Calculated properties

Au4Co3 (space group I4/mmm) / DFT-PBEsol / crystal density 15.96 g/cc / nearest-neighbor distance averaged over all atoms 2.593 Å / cell parameter a 2.760 Å / length of lattice vector c 26.34 Å / avg. 1NN shell distance (Co site) 2.670 Å
Mg3Y3PdSi2 (space group P-62m) / DFT (r2SCAN) / crystal density 4.311 g/cc / nearest-neighbor distance averaged over all atoms 2.858 Å / cell parameter a 7.251 Å / length of lattice vector c 4.248 Å / mean distance d_avg of the 9 nearest atoms from the Pd site 2.846 Å